DFT results

formula & space group & case & theory & result \\
\hline
tetragonal TaNb$_2$ (001) surface & I4/mmm & slab thickness = 9.8 Å & GGA-PBEsol & surface energy 2.59 J/m² \\
monoclinic K$_2$Li$_2$HfSe$_4$ & C2/m & - & GGA-PBEsol & calculated smallest direct gap 0.948 eV \\